Computed values

Formula & Space group & Case & Functional & Remark & Result \\
\hline
hexagonal wurtzite AlN(0001) slab between the O-terminated (101) surfaces of two IrO$_2$ electrodes shorted together & - & 8 cation planes thick, rutile IrO2 strained to fit the film, single domain, polarized from bottom to top, with one N vacancy in the outermost layer at the bottom interface, one per 50 Å², neutral cell & r²SCAN+rVV10 & not checked against measurements; an electrode reconstructed & uncorrected E$_{form}$ per vacancy with μ set by N$_2$ at 0 K 0.12 eV; number of electrons donated by the defect to the bottom electrode's own atoms (Bader analysis) 0.63; net electrons gained by the top electrode's host atoms from the defect (QTAIM) 0.03 \\
GaN & P6$_3$mc, No. 186 & lattice Ga atom given an initial recoil energy, wz, primary knock-on atom with 4 N neighbours, 192 atoms, T = 0 K, launched along [0.78 0.11 -0.89 -1], 52° off a bond, passing 1.1 Å from the Ga atom 4.4 Å downrange, one run at E$_{PKA}$ = 29.7 eV & r²SCAN molecular dynamics & - & recoil atom kinetic energy after 6.21 fs 27.24 eV; recoil atom kinetic energy after 8.72 fs 25.51 eV; recoil atom kinetic energy after 11.29 fs 23.80 eV; recoil atom kinetic energy after 18.11 fs 19.80 eV; recoil atom kinetic energy after 25.56 fs 15.78 eV; recoil atom kinetic energy after 39.34 fs 9.75 eV \\
CN$_4$Si$_2$ & Aea2, No. 41 & Ag$_{\mathrm{Si}}$ & DD-RSH-CAM & the carriers may be the host's own; a charge may not be stable; a further charge may be stable & maximum stable charge state 3 e \\
glassy SiO_x at x = 1.75 (Si$_{40}$O$_{70}$ structural model) & - & reaction Si-O + HBr → Si-Br + H-O of one molecule with one Si-O bond, single representative bond, d(Si–O) = 1.63 Å, ∠Si–O–Si = 147°, attacked Si bonded to 3 O + 1 Si, leaving O to 2 Si & rev-vdW-DF2 on r²SCAN+rVV10 geometries & barely checked against measurements; the glass is a bond-switching model; probably about 0.2 eV too low, to judge by coupled cluster on molecules; the attacked bond doesn't fully break; a higher saddle may lie on the way & transition-state energy relative to the gas-phase molecule and pristine glass 1.53 eV; barrier height from the molecule's lowest-energy configuration adjacent to the bond 0.67 eV \\
4H-CSi & - & complex of vanadium at the Si position and P at the Si position, charge-state-specific ground-state geometry & HSE06 & the pair may not be bound; not checked against measurements & relaxation volume in charge state +2 with the Fermi level at the valence band maximum -0.6 Å3; Ω$_{rel}$ for q = +2 with E$_F$ at the conduction-band minimum 0.2 Å3; gradient of formation energy against tensile biaxial strain, (001) plane, charge +2, p-type limit (E$_F$ at VBM) -89 meV/%; strain sensitivity of the defect formation energy under [100] uniaxial tensile stress, signed minimum over orientations (q = +2, Fermi level at VBM) -51 meV/%; max. dE_f/dε over orientations (uniaxial stress ∥ [100], tensile ε > 0, q = +2, E$_F$ = E$_{VBM}$) -23 meV/% \\
monoclinic HfO$_2$ & - & Y$_{\mathrm{Hf}}$–Y$_{\mathrm{Hf}}$ center, charge -1, spin 1/2, about C1 symmetry, nucleus: Y with 7 O at 2.17 to 2.34 Å, part of the defect, 2.33 Å from the atom with the most spin & DD-PBE0 on HSE06 geometries & a lower, rearranged state exists; the isotropic part lacks core polarization & A$_{iso}$(⁸⁹Y) 4.11 MHz; anisotropic ⁸⁹Y hyperfine parameter b (A∥ = a + 2b) 0.13 MHz \\
amorphous Ga-Zn oxide (Ga:Zn = 5:1) & - & O atom (bonded to 3 Ga at 1.85 to 1.91 Å) (the lower in coupling of 2 such), defect-free, quenched sample 5 & r2SCAN & such values missed their lab check; a learned potential made the glass & C_Q(¹⁷O) 5.70 MHz; η$_Q$ 0.33 \\
an extra P atom in amorphous W64B20N16 & - & relaxed from the largest voids, mean over sites & r2SCAN & a learned potential made the glass & P Bader charge at the local minimum -0.92 e; V$_{Bader}$(P) at the energy minimum 14.7 Å3; P magmom, relaxed site 0 μ_B; nearest-neighbor distance of P in the relaxed structure 2.14 Å \\
α-Ge & - & Pt$_{\mathrm{Ge}}$, at the measured lattice, charge +1, spin 1/2, about C3v symmetry, nucleus: Ge with 4 Ge at 2.45 Å, 8.05 Å from the atom with the most spin, mean of 3 alike & HSE06 & sensitive to the k-mesh; rough, as it's sensitive to the k-mesh; the isotropic part lacks core polarization & ⁷³Ge isotropic HF parameter a -6.78 MHz; ⁷³Ge dipolar hyperfine constant T (A∥ = a$_{iso}$ + 2T) -0.29 MHz \\
near-interfacial S_Si defect with H incorporated in Si$_3$N$_4$-on-Si(001) & - & located in Si, interface 1 at a distance of 3.3 Å & HSE06 & one site in one model; a metastable level; this method missed its lab check & thermodynamic transition level ε(+3/+2) relative to the Si valence band maximum 0.20 eV \\
bare monoclinic WO3(001) & - & etch step Br2(g) → Br (on 1 O) + Br (on 1 W) (Br2 breaking its Br-Br bond), 1.08 nm² cell & transition-state theory on r²SCAN+rVV10 & not checked against measurements & log10 of the rate per empty site in s⁻¹ for gas-phase reactant at 1 Torr crossing the barrier at 25 °C -15.7; log10 of the rate per empty site in s⁻¹ for gas-phase reactant at 1 Torr crossing the barrier at 250 °C -8.3; log10 of the rate per empty site in s⁻¹ for gas-phase reactant at 1 Torr crossing the barrier at 600 °C -4.3; log10 of the surface reaction rate constant in s⁻¹ at 25 °C, from the adsorbed state -14.7; log10 of the surface reaction rate constant in s⁻¹ at 250 °C, from the adsorbed state -3.4; log10 of the surface reaction rate constant in s⁻¹ at 600 °C, from the adsorbed state 2.7 \\
monoclinic ZrO2 & P21/c & Mn on Zr's site, charge -2, spin 5/2, about C1 symmetry, nucleus: O with 2 Zr at 1.97 to 2.08 Å and 1 Mn at 2.09 Å, 2.09 Å from the atom with the most spin & HSE06 & - & l = 1 component of the spin population in the atom's PAW sphere 0.020 electrons \\
the reaction CHCO* → CH* + CO* on Al/Ru-terminated RuAl(110) & - & - & r²SCAN+rVV10//rev-vdW-DF2 & the same calculation in rev-vdW-DF2 missed its lab check; the slab's lower magnetic state isn't used & activation energy from the adsorbed reactant 0.47 eV \\
gas-phase reaction RhCl3 + SiH4 → RhHCl2 + SiH3Cl & - & - & CCSD(T)//PBE0-D3(BJ) & not checked against measurements; a ground state's spin is unsure; a large T1 diagnostic; the program warned about an electronic state & ΔH_298K for the reaction -104.8 kJ mol⁻¹ \\
O-deficient Sr-doped monoclinic HfO$_2$ (P21/c), 3.12% of cations replaced by Sr, 1.56% of O sites vacant to balance the dopant and 3.12% more vacant and uncompensated & - & zero external stress, random alloy modelled by one Hf$_{31}$SrO$_{61}$ SQS & r²SCAN+rVV10 & not checked against measurements & calculated band gap E$_g$ (counting any defect levels) 1.16 eV \\
reaction Si3H8* → SiH3SiHSiH3* + H* on Si-terminated IrSi(011) (axes b < a < c) precovered with 2.5 CH2CHCH2 per nm² & - & A = 1.57 nm² & harmonic transition-state theory on optB88-vdW//rev-vdW-DF2 & the same calculation in rev-vdW-DF2 missed its lab check on clean surfaces' barriers; it may split as it lands; the layer rearranges into a higher form than its reference, and a lower one may exist & log10 of the rate constant of the forward reaction in s⁻¹ at 200 °C 1.4; log10 of the rate constant of the forward reaction in s⁻¹ at 300 °C 3.3; log10 of the rate constant of the forward reaction in s⁻¹ at 400 °C 4.5 \\
Mg and Si co-doped wurtzite GaN (16.7% and 16.7% of cation sites, respectively) & - & (0001)-oriented film at -2% biaxial strain, single Ga$_{32}$Mg$_8$Si$_8$N$_{48}$ special quasirandom structure, lowest unconstrained polarization-switching path found for 48 formula units & LDA & not checked against measurements & energy barrier for polarization reversal 113.2 meV per formula unit \\
amorphous phase of Ti$_{45}$B$_{30}$N$_{25}$ & - & from a melt-quench simulation & LDA on PBEsol geometries & some light atoms bonded to each other; a learned potential made the glass & electronic density of states at the Fermi energy 0.45 states/(eV atom) \\
inward hopping of O at the Si termination of ZrSi$_2$(021) & - & a, b, c with c < a < b, 4.9 atoms of O per nm² adsorbed (3 per cell), weakest-bound atom's move from its most favourable surface site to its most favourable site at most 2.58 Å below the surface, the others remaining on the surface & RPBE + harmonic transition-state theory on rescaled rev-vdW-DF2 geometries and vibrations & not checked against measurements & decadic logarithm of the 200 °C rate coefficient in s⁻¹ -7.4; decadic logarithm of the 300 °C rate coefficient in s⁻¹ -3.8; decadic logarithm of the 400 °C rate coefficient in s⁻¹ -1.3 \\
acetylacetone (enol) adsorbed on amorphous Ta2O5 with 4.7 OH per nm² & - & molecularly adsorbed at 0.79 per nm² & rev-vdW-DF2//r²SCAN+rVV10 & not checked against measurements; one small patch, and a learned potential made the glass; the surface is metastable, as it has a lower form & adsorption energy, defined as E(adsorbate/surface) − E(surface) − E(free adsorbate) -1.17 eV \\
OSG (SiCOH) with one methyl group per Si atom (modeled as Si$_{22}$C$_{22}$O$_{33}$H$_{66}$) & - & one Kr atom & rev-vdW-DF2 on r²SCAN+rVV10 geometries & not checked against measurements; the glass is a bond-switching model & solution energy at the most stable site (relative to the free gas, negative if bound, median of 5 cells) -0.18 eV \\
Cu & Fm-3m & in shear on (111) along [1-10], other stresses relaxed & PBEsol & not checked against measurements & engineering shear strain γ at the ideal shear strength 12.2 % \\
hydroxylated wurtzite ZnO(0001) surface with 5.6 OH per nm² in bridge sites & - & surface Zn atom (bonded to 4 O; 1.3 Å below the adsorbate-free surface's top heavy atom; Zn-O 1.98 to 2.10 Å) beside the adsorbed product of the step OH* + AcOH → OAc* + H2O, coverage 0.92 × 10¹⁴ cm⁻² & PBEsol ΔSCF on r²SCAN+rVV10 geometries & the slab has an unscreened polarization field; the slab's own field lowers the top's lines by roughly 0.2 eV against the substrate's; its calibration, in a metal, may not carry over; the product may have lower forms & Zn 2p3/2 binding energy (referenced to the vacuum level of the adsorbate-free surface, calibrated to one measured line) 1024.75 eV \\
monolayer AlGaSe$_2$Te in the α-In$_2$Se$_3$ structure (bottom to top: Se-Al-Te-Ga-Se) & - & AbCaB form (two octahedral metals, centred middle anion), relaxed in-plane lattice, vs. polar form with the bottom metal fourfold & PBEsol & not checked against measurements; rough, as the gap is nearly or fully closed; the gap closes away from the polar form, so it's sensitive to the k-mesh; the polar form is unstable & energy difference ΔE with respect to the polar phase -253.66 meV per 5-atom cell \\